LiSbS in P21/m by r²SCAN → volume 23.5 Å³/atom
PtPd3Al3Ge in R3, In replacing Pd (InPd), 1/12 substitution by SevenNet-l3i5 (machine-learned potential) → substitution energy 2.30 eV
dehydroxylated pyrophyllite (Al2Si4O11) in P-1, ultrathin sheet, 2-layer-thick film by r2SCAN+rVV10 → ionization energy 7.27 eV
FeAsO4 in P-1, Co substituting for Fe, 1 in 10 by HSE06 → calculated widest gap near the Fermi level 3.275 eV, calculated gap between filled and empty levels 3.275 eV, net spin moment of the cell 1 μB, largest spin moment on one atom 4.081 μB
Ni6InSn in P-6m2, neutral Ni vacancy defect (VNi) (site 2 of 2), periodic cell with 24 atoms by r²SCAN → mean outward shift of the defect site's first shell of neighbours -0.012 Å, largest shift of a host atom 0.136 Å
TlCoBiCl6 in P312 by PET-OMat-S (machine-learned potential) (remark: without LO-TO splitting) → top optical phonon 247 cm-1
Sr2FeNbO6 in P21/c, neutral Nb on the Fe site (NbFe), periodic cell with 40 atoms by r²SCAN (remark: not the ground state) → calculated widest gap near the Fermi level 0.756 eV, calculated gap between filled and empty levels 0.000 eV; vs experiment: undoped Sr2FeNbO6 (cubic double perovskite, Fm-3m): band gap = 2.06 eV
Mo2SSe2Te in Cm, ultrathin sheet, layer count 1 by mTASK → calculated band gap 1.67 eV
VNi2Al3 in P4/mmm, (110)-oriented surface, film thickness 3.9 Å by WC → work function 4.23 eV
CrN2 in P-6m2, (11-20)-oriented surface, film thickness 9.4 Å by r2SCAN+rVV10 (remark: doubtful) → work function 3.36 eV
W2Cr in Cmcm, (001)-oriented surface, film thickness 6.5 Å by MS-PBEl → work function 4.80 eV
SnC2O4 in C2/c, P replacing C (PC), 1/12 substitution by rVV10 → substitution energy 0.00 eV
BaPt3 in R-3m, (11-20) surface, 9.1 Å film by r2SCAN+SOC → density of states within about 0.2 eV of the Fermi level 0.772 states/eV per atom
SrH4N2 in I41/amd, (110)-oriented surface, film thickness 9.6 Å by optB88-vdW (remark: doubtful: it includes the strain energy of another functional's geometry) → surface energy 0.45 J/m2
Pd3CuGa2 in P4/mmm, (101)-oriented surface, film thickness 11.7 Å by HISS+SOC → density of states within about 0.2 eV of the Fermi level 0.255 states/eV per atom
PdNiAuIn2 in P3m1, (11-20)-oriented surface, film thickness 8.7 Å by r2SCAN+rVV10 (remark: doubtful) → density of states within about 0.2 eV of the Fermi level 0.502 states/eV per atom